Calculated properties

Q: What does LDA give for tin-site zirconium (Zr_Sn) (site 2 of 2) in MoReSn2S8 (space group Pmm2, No. 25) (1 in every 4 substituted) (remark: doubtful: it includes the strain energy of another functional's geometry)?
A: The substitutional energy is -4.30 eV.

Task: estimate the r²SCAN result for oxygen-site chlorine (Cl_O) (2-fold site) in Al2H3P3O9 (space group P6_3/m, No. 176) (1 in every 18 substituted) (remark: doubtful: it includes the strain energy of another functional's geometry).
Answer: substitutional energy 4.74 eV

Task: estimate the GGA-PBEsol result for S substituting for C (site 1 of 3) in Zr3C2N (space group P-31m) (1 in 12).
Answer: substitutional energy -1.23 eV

Q: What does GGA-PBE give for gallium-site iron (Fe_Ga) (site 2 of 2) in In2Ga2As3Sb (space group R3m, No. 160) (1 in every 8 substituted) (remark: doubtful: it includes the strain energy of another functional's geometry)?
A: The substitutional energy is 1.88 eV.

Task: estimate the GGA-PBEsol result for Se substituting for N (site 3 of 4) in Sc5AlN6 (space group P2/m) (1 in 12).
Answer: substitutional energy 3.38 eV

Task: estimate the r²SCAN result for selenium-site chlorine (Cl_Se) in CdZnSSe (space group P3m1, No. 156) (1 in every 9 substituted).
Answer: substitutional energy 0.55 eV

Q: What does GGA-PBEsol give for gallium-site zinc (Zn_Ga) (next to 1 As and 3 Sb) in Ga2Al3As4Sb (space group Cm, No. 8) (1 in every 6 substituted) (remark: doubtful)?
A: The substitutional energy is 0.28 eV.

Q: What does r2SCAN+rVV10 give for tin-site antimony (Sb_Sn) in SnGe2O6 (space group C2/c, No. 15) (1 in every 4 substituted) (remark: doubtful: it includes the strain energy of another functional's geometry)?
A: The substitutional energy is 2.28 eV.